When a C antisite on the Si site adjacent to substitutional P on the Si site in 4H-SiC [#186] (4H polytype, charge 0, spin 1/2, on the quasi-cubic site of Si and the quasi-cubic site of Si, about C1 symmetry, nucleus: C with 1 C at 1.56 Å and 3 Si at 1.89 to 1.95 Å, 1.56 Å from the atom with the most spin) is calculated with r2SCAN on HSE06 geometries (remark: this charge is never the stable one; in a test radical the isotropic part was over 25% off the all-electron value), the isotropic HFCC for ¹³C is -20.3 MHz and the dipolar ¹³C hyperfine coupling constant T (A∥ = a_iso + 2T) is 0.93 MHz.
When Ru on C's site in C [Fd-3m] (charge -1, spin 1/2, about C3v symmetry, nucleus: C with 4 C at 1.52 to 1.55 Å, 4.03 Å from the atom with the most spin, mean of 3 alike) is calculated with HSE06, the isotropic HFCC for ¹³C is 17.9 MHz, the dipolar ¹³C hyperfine coupling constant T (A∥ = a_iso + 2T) is 1.18 MHz, the N↑ − N↓ in the atom's Voronoi cell is 0.010 electrons, the local s-channel spin population (PAW-sphere projection) is 0.002 electrons and the l = 1 component of the spin population in the atom's PAW sphere is 0.005 electrons.